HSE06 at r²SCAN's lattice run on 4H-silicon carbide, B incorporated on the Si sublattice paired with Mg incorporated on the Si sublattice, 4H polytype, charge -2, C1 symmetry, local vibrational mode: the highest of 3, mostly of atoms other than the defect's B, in a phonon gap (remark: its lab check passed, but had no case like this) finished: harm. freq. = 717 cm^-1
HSE06 on r²SCAN geometries run on a-In–Ga–Zn–O with cation ratio In:Ga:Zn = 3:2:1, O atom (bonded to 3 Ga; 3.41 Å from the defect) at interstitial H (charge -1; as a hydroxyl; nearest metals Ga at 2.3 Å, Zn at 2.6 Å, In at 2.7 Å, Ga at 2.7 Å and Ga at 3.0 Å) (remark: such values missed their lab check; a learned potential made the glass; it may ionize in a larger cell; metals trap two of the electrons, and in HSE06 such forms are almost never as stable as charge +1) finished: ¹⁷O quadrupolar coupling constant C_Q = 5.80 MHz
r²SCAN+rVV10 run on polar orthorhombic HfO2 (space group 29) with cation-site Lu at 6.25% and compensating O vacancies on 1.56% of the O sublattice, (111) film at 0% biaxial strain, one quasi-random Hf30Lu2O63 cell, lowest unconstrained path found for polarization reversal in 32 formula units finished: transition-state volume per cation = 33.77 Å^3, calculated band gap (at the transition state) = 3.94 eV
PBEsol ΔSCF on r²SCAN+rVV10 geometries run on bare anatase TiO2(101), N atom (in C8H24N4Ta; bonded to 2 C and Ta) of the adsorbed product of the step Ta(NMe2)5 → Ta(NMe2)4* + NMe2*, coverage 0.86 per nm² (remark: its lab check passed, but had no case like this; the product may have lower forms) finished: E_B(N 1s) (adsorbate-free surface E_vac = 0, calibrated to one experimental line) = 404.09 eV
HISS run on a Si vacancy near the interface of SiO2 on Si(111), 3.8 Å into the Si from interface 2, at a site bonded to 4 Si, Fermi level at the VBM of Si, against Si (remark: one site in one model; a nearby site is lower; a lower state of another sort isn't counted; includes a wider rearrangement of the stack; the defect moves or rebonds away from this site; not checked against measurements) finished: formation energy of the 0 charge state = 3.98 eV
HSE06 on r²SCAN geometries run on a-In-Zn-O (cation ratio In:Zn = 1:5), Zn atom (bonded to 4 O; 3.29 Å from the defect) at an O vacancy holding two H (charge +2; as one H on metal and a hydroxyl; the missing O was bonded to 2 In and 2 Zn; nearest metals Zn at 1.8 Å, In at 2.4 Å, In at 2.4 Å, Zn at 2.8 Å and Zn at 3.6 Å) (remark: such values missed their lab check; a learned potential made the glass) finished: ⁶⁷Zn C_Q = -20.0 MHz
DD-RSH-CAM run on Zn4SeS3 [P-43m], interstitial Mo, an ordered alloy finished: nearest-neighbour Mo–S distance, charge state +3 = 2.56 Å, nearest-neighbour Mo–S distance, charge state +2 = 2.60 Å, nearest-neighbour Mo–S distance, charge state +1 = 2.61 Å, nearest-neighbour Mo–Zn distance, charge state 0 = 2.58 Å, nearest-neighbour Mo–S distance, charge state -1 = 2.42 Å
rev-vdW-DF2//r²SCAN+rVV10 run on Ru(10-10) with a terrace O coverage of 1.1 nm⁻², etch step *Ru + *O → RuO(g) (the Ru is an adatom, and takes O from the terrace), 0.92 nm² cell (remark: not checked against measurements; a structure isn't fully relaxed; its electronic state is in doubt; r2SCAN+rVV10's magnetism here may be an artefact) finished: ΔE‡ = 0.82 eV, reverse activation energy from the adsorbed products = 0.84 eV
r²SCAN run on Al substituted at the Cu position in non-crystalline Cu50Zr50, mean over sites (remark: not checked against measurements; a learned potential made the glass; some hops end in hardly any well; only 1 site gave a value; sites were chosen for an easy hop of the host's atom) finished: barrier to jump into a neighbouring Cu vacancy = 0.20 eV
HISS run on interstitial oxygen near the interface between amorphous Al2O3 and the underlying amorphous InGaZnO4, 0.5 Å into the amorphous InGaZnO4 from interface 2, bonded to 1 O + 1 Zn at charge +2, bonded to 1 Al + 2 In + 1 Zn at charge -2, Fermi level at the VBM of amorphous InGaZnO4, against O2 molecules (remark: one site in one model; not converged with the cell's size; not checked against measurements) finished: formation energy of the +2 charge state = -2.50 eV
rev-vdW-DF2 on r²SCAN+rVV10 geometries run on one Se atom on free-standing monolayer 1H-WSe2 with two Se vacancies, one in each face and as close as they can be (remark: r2SCAN+rVV10 missed the one such barrier measured; bonds of the sheet break open; only between two bound sites, not for getting free; assumes that the spin changes freely; leaving the opening costs more; changing places with one of the sheet's atoms may be far easier; partly strain, at r2SCAN+rVV10's lattice constant) finished: energy barrier from its landing spot through the sheet to the opposite side = 2.91 eV
r²SCAN run on gallium arsenide [F-43m], H in an interstitial site at the As core of the perfect 60° dislocation, Burgers vector 1/2⟨110⟩, line along ⟨110⟩, glide plane (111), core structure: glide set, with a 5/7 ring and a single period, one defect per 16.0 Å of line finished: H nearest-neighbour distance at the dislocation core (q = +1) = 1.52 Å, q_Löwdin(H) at the dislocation core, defect charge q = +1 = 0.02 e, distance r from the core center, most stable site, charge state +1 = 0.4 Å, Voronoi excess volume, before segregation, of its most favourable core site at charge +1 = -0.9 %
HISS + one-dimensional multiphonon theory with HSE06 coupling run on cubic Y2O3 [Ia-3], N on O's site, net spin 1 μB at charge 0 and 0 μB at charge -1 (remark: the host also self-traps holes; other routes probably dominate; such values missed their lab check badly, and real capture can be far faster) finished: direct MPE hole capture cross section at 300 K (initial charge -1) = 2.2e-23 cm²
HSE run on N vacancy with added H near the SiO2/GaN(1-100) interface, 0.5 Å into the GaN from interface 1 (remark: one site in one model; the passivant doesn't stay bonded at the defect; this method missed its lab check) finished: isotropic HFCC (69Ga) of the atom with the largest spin population, charge state -1 = 1598.5 MHz
r²SCAN run on interstitial O near the interface of SiO2 on Si0.75Ge0.25(110) strained to Si, 1.8 Å into the Si0.75Ge0.25 from interface 1, bonded to 2 Si at charge 0, bonded to 2 Si at charge -2 (remark: one site in one model; the same calculation in HSE06 missed its lab check) finished: effective Hubbard correlation energy U of the defect at charge -1 = -1.15 eV
rev-vdW-DF2 run on adsorbate-free β-Ga2O3(010) surface, band of the symmetric Mo-O stretch of O bonded to Ga and Mo (mixed with the Ga-O stretch of O bonded to Ga and Mo; one mode per cell) at the reacting site after the step MoO2Cl2 → MoO2Cl* + Cl*, 1.4 nm² cell (remark: such values missed their lab check in r2SCAN+rVV10; other bonds also changed, which the equation doesn't show; the product may have lower forms) finished: harm. freq. = 844 cm^-1
r²SCAN-D4/SMD//B3LYP-D4 run on the aqueous cleavage of the Si-N bond of Si(NH2)2F-N(SiH3)2 (a cluster model of silicon nitride) by water (helped by NH3), 3 further explicit waters, etchant at 1 mol/L, associative path (remark: this method missed its lab check; probably overstates the barrier, as another protonated group would leave first; ωB97M-V's Si-N barriers are far below those from measured etch rates) finished: activation free energy at 25 °C (largest rise from the reactants or any earlier minimum) = 65.1 kJ/mol, log10 of the reaction rate per bond in 1/s from the Eyring equation at 25 °C with 1 M etchant = 1.4
r²SCAN+rVV10 on rescaled r²SCAN geometries run on vanadium carbide [Fm-3m], B interstitial, under 1 bar each of B2H6 and H2, if no compound forms (remark: not checked against measurements; run without spin, though r2SCAN would give the crystal moments) finished: log₁₀ solubility of B (B/host atomic ratio) at 100 °C = -17.2, log₁₀ solubility of B (B/host atomic ratio) at 400 °C = -7.3, log₁₀ solubility of B (B/host atomic ratio) at 800 °C = -2.6
r²SCAN run on tantalum nitride [Fm-3m], freestanding 1.91-nm-thick (111)-oriented thin film, 15 atomic layers, both faces Ta-terminated finished: relaxed interlayer spacing d_1,2 (layers numbered from the top) = 1.168 Å, relaxed interlayer spacing d_2,3 (layers numbered from the top) = 1.230 Å, relaxed interlayer spacing d_3,4 (layers numbered from the top) = 1.289 Å
rev-vdW-DF2 run on sublimation of 2 HgI2(s) to Hg2I4(g), layered structure, space group P42/nmc, 8 formula units per primitive cell (remark: this method missed its lab check on differences between like compounds; probably too high, as the crystal has no thermal expansion or disorder) finished: molar entropy of sublimation at T = 298 K and p = 1 bar = 214 J/(mol K)
RPBE//r²SCAN+rVV10 run on HF-dosed β-Si3N4(0001) with 6.0 nm⁻² NH2 and 6.0 nm⁻² NH, at HF coverage 2.7 nm⁻², reaction HF(g) → HF(surface, split or whole), 1.50 nm² cell (remark: not checked against measurements) finished: interval-averaged reaction energy (coverage from 1.3/nm² to the current coverage) = -0.62 eV
r²SCAN run on indium phosphide [F-43m], ordered C-for-In substitution (1 per 8 In sites), neutral In7CP8 cell of symmetry R3m, in tension along [111], other stresses relaxed (remark: not checked against measurements; the cell distorts with no load, and only one orientation of that was followed; earlier instabilities weren't tested) finished: ideal tensile strength (first maximum of the true stress) = 10.0 GPa, critical engineering strain ε_c at peak tensile stress = 16.7 %, solute-induced relative change in the host's ideal strength in tension = -20.3 %
rev-vdW-DF2 run on hydroxylated wurtzite ZnO(0001), with 5.6 bridging OH per nm², ordered monolayer of the silanetriol C10H7F17O3Si (O-H* + R-Si(OH)3 → O-Si(OH)2R* + H2O, R = 1H,1H,2H,2H-perfluorodecyl), 2.77 molecules per nm², 1 per cell (remark: this kind of calculation missed its lab check; the polar slab has an unscreened field; such changes were mostly too negative; the silanes aren't cross-linked; protons moved, so the layer isn't quite the equation's product; includes a rearrangement of the surface) finished: surface-dipole contribution to the work function change on coating (vacuum-level step, no band bending) = 3.20 eV
r²SCAN run on a-In–Ga–Zn–O with cation ratio In:Ga:Zn = 2:1:3, O atom (bonded to 3 In and 1 Zn; 2.82 Å from the defect) at interstitial H (charge -1; as H on metal; nearest metals In at 1.8 Å, Zn at 2.4 Å, Zn at 2.5 Å, In at 2.8 Å and Zn at 3.0 Å) (remark: such values missed their lab check; a learned potential made the glass; usually not the lowest form at this charge) finished: ¹⁷O quadrupolar coupling constant C_Q = 2.11 MHz, η (EFG) = 0.30